Simulation summary

NiSi (Pnma), randomly placed Sb atoms on Si sites, 12.0 per 100 lattice sites, or 24% of the Si sites
functional: PBEsol
remark: a cell changed shape, which a film might not allow
shortest Sb–Sb distance: 3.00 Å
shortest Sb–Si distance: 2.82 Å
shortest Sb–Ni distance: 2.39 Å
shortest Si–Si distance: 2.54 Å
shortest Si–Ni distance: 2.19 Å
shortest Ni–Ni distance: 2.37 Å